According to r2SCAN+rVV10, a surface Si atom (bonded to F and Si, and to F and Cl of the adsorbate; 0.7 Å below the adsorbate-free surface's top heavy atom) beside reacted ClF3 (split into Cl (on Si) and 3 × F (on Si)) on Si(100)-(2×1) with the dangling bond of every dimer atom saturated by one F (coverage = 0.85/nm2) (remark: other products may be lower) has a r(Si-F) of 1.59 angstrom, a bond length d(Si-Si) of 2.35 angstrom, a r(Si_surf–F_ads) of 1.60 angstrom and a r(Si_surf–Cl_ads) of 2.01 angstrom.